Calculated properties

KNCO (space group R3m), (11-20) surface, 6.2 Å film by HISS => computed smallest direct gap 6.028 eV
orthorhombic SrGaSb (space group Pnma, #62), (110) facet, film 8.3 angstroms in thickness by HSE06 hybrid DFT (remark: doubtful: it includes the strain energy of another functional's geometry) => surface energy per unit area 0.6 J/m2